Simulation summary

Compound  System  Method  Remark  Result
bare Rh(111)  ordered monolayer of the amine C4H11N (R-NH2 → RNH2*, R = butyl), 4.02 molecules per nm², 1 per cell  optB88-vdW on rev-vdW-DF2 geometries  this kind of calculation missed its lab check; such changes were mostly too negative; noisy by about 0.05 eV  change in work function on coating -2.86 eV
bare rutile GeO2(110)  ordered monolayer of the thiol C6H6S (R-SH → RS* + H*, R = phenyl, H* on a surface anion), 4.2 molecules per nm², 3 per cell  rev-vdW-DF2  this kind of calculation missed its lab check; sensitive to the slab's thickness; such changes were mostly too negative; not every molecule is bonded to the surface; protons moved, so the layer isn't quite the equation's product  change in work function on coating (the step in the vacuum level, with no band bending) -1.49 eV
bare (110) surface of NiAl  ordered monolayer of the carboxylic acid C12H24O2 (R-COOH → RCOO* + ½ H2, R = undecyl), 2-molecule cell, 3.46 molecules/nm²  BEEF-vdW on rev-vdW-DF2 geometries  this kind of calculation missed its lab check; such changes were mostly too negative  change in work function on coating -1.50 eV
bare α-Al2O3(1-102) slab  ordered monolayer of the thiol C10H5F17S (R-SH → RS* + H*, R = 1H,1H,2H,2H-perfluorodecyl, H* on a surface anion), 2-molecule cell, 2.74 molecules/nm²  optB88-vdW on rev-vdW-DF2 geometries  this kind of calculation missed its lab check; such changes were mostly too negative  change in work function on coating (the step in the vacuum level, with no band bending) 0.54 eV
bare wurtzite ZnO(10-10)  ordered monolayer of the amine C6H7N (R-NH2 → RNH2*, R = phenyl), 1-molecule cell, 2.98 molecules/nm²  BEEF-vdW on rev-vdW-DF2 geometries  this kind of calculation missed its lab check; such changes were mostly too negative  change in work function on coating (the step in the vacuum level, with no band bending) -1.47 eV
bare monoclinic ZrO2(001)  ordered monolayer of the sulfonic acid C8H18O3S (R-SO3H → RSO3* + H*, R = octyl, H* on a surface anion), 2.48 molecules per nm², 2 per cell  rev-vdW-DF2  this kind of calculation missed its lab check; such changes were mostly too negative; the surface may rebuild to a lower form; includes a rearrangement of the surface  change in work function on coating (the step in the vacuum level, with no band bending) -1.05 eV
bare (110) surface of RuAl  ordered monolayer of the phosphonic acid C11H25O4P (R-PO(OH)2 → RPO3H* + ½ H2, R = 11-hydroxyundecyl), 2-molecule cell, 3.19 molecules/nm²  r2SCAN+rVV10 on rev-vdW-DF2 geometries  this kind of calculation missed its lab check; r2SCAN+rVV10's magnetism here may be an artefact; such changes were mostly too negative  change in work function on coating -0.69 eV
bare CoSi2(111), ending in a Si-Co-Si trilayer  ordered monolayer of the phosphonic acid C12H27O3P (R-PO(OH)2 → RPO3H* + ½ H2, R = dodecyl), 2-molecule cell, 4.1 molecules/nm²  BEEF-vdW on rev-vdW-DF2 geometries  this kind of calculation missed its lab check; such changes were mostly too negative; a proton has passed between the heads, so the equation gives their average form; includes a rearrangement of the surface  change in work function on coating -3.07 eV
adsorbate-free Pt(111) surface  ordered monolayer of the phosphonic acid C8H19O3P (R-PO(OH)2 → RPO3H* + ½ H2, R = octyl), 2-molecule cell, 4.28 molecules/nm²  optB88-vdW on rev-vdW-DF2 geometries  this kind of calculation missed its lab check; such changes were mostly too negative; noisy by about 0.05 eV; includes a rearrangement of the surface  change in work function on coating -2.20 eV
adsorbate-free rutile-type TiO2(110)  ordered monolayer of the amine C18H39N (R-NH2 → RNH2*, R = octadecyl), 2-molecule cell, 5.23 molecules/nm²  r2SCAN+rVV10 on rev-vdW-DF2 geometries  this kind of calculation missed its lab check; sensitive to the slab's thickness; such changes were mostly too negative; not every molecule is bonded to the surface  change in work function on coating (the step in the vacuum level, with no band bending) -1.67 eV
adsorbate-free Al(111) surface  ordered monolayer of the phosphonic acid C7H9O3P (R-PO(OH)2 → RPO3H* + ½ H2, R = benzyl), 1-molecule cell, 3.63 molecules/nm²  optB88-vdW on rev-vdW-DF2 geometries  this kind of calculation missed its lab check; such changes were mostly too negative; noisy by about 0.05 eV; a thicker slab binds a little more weakly  change in work function on coating -1.46 eV
bare Cu(100)  ordered monolayer of the sulfonic acid C10H5F17O3S (R-SO3H → RSO3* + ½ H2, R = 1H,1H,2H,2H-perfluorodecyl), 3.16 molecules per nm², 1 per cell  BEEF-vdW on rev-vdW-DF2 geometries  this kind of calculation missed its lab check; such changes were mostly too negative  change in work function on coating 0.13 eV
bare TiC(100)  ordered monolayer of the thiol C4H10S (R-SH → RS* + ½ H2, R = butyl), 3.57 molecules per nm², 1 per cell  rev-vdW-DF2  this kind of calculation missed its lab check; such changes were mostly too negative  change in work function on coating -1.76 eV
4H-SiC (0001) bearing a single OH on each uppermost Si atom  ordered monolayer of the silanetriol C6H8O3Si (O-H* + R-Si(OH)3 → O-Si(OH)2R* + H2O, R = phenyl), 2-molecule cell, 4.07 molecules/nm²  BEEF-vdW on rev-vdW-DF2 geometries  this kind of calculation missed its lab check; on the hexagonally stacked one of this polytype's two terraces; such changes were mostly too negative; the silanes aren't cross-linked; the uncoated slab has two close forms, which differ in work function  change in work function on coating (the step in the vacuum level, with no band bending) -0.09 eV
bare tetragonal SrTiO3(001), SrO-ended  ordered monolayer of the sulfonic acid C6H6O3S (R-SO3H → RSO3* + H*, R = phenyl, H* on a surface anion), 4.95 molecules per nm², 3 per cell  r2SCAN+rVV10 on rev-vdW-DF2 geometries  this kind of calculation missed its lab check; such changes were mostly too negative; includes a rearrangement of the surface  change in work function on coating (the step in the vacuum level, with no band bending) 1.44 eV
bare (10-10) surface of AlN  ordered monolayer of the alcohol C18H38O (R-OH → RO* + H*, R = octadecyl, H* on a surface anion), 1-molecule cell, 3.24 molecules/nm²  r2SCAN+rVV10 on rev-vdW-DF2 geometries  this kind of calculation missed its lab check; such changes were mostly too negative  change in work function on coating (the step in the vacuum level, with no band bending) -0.02 eV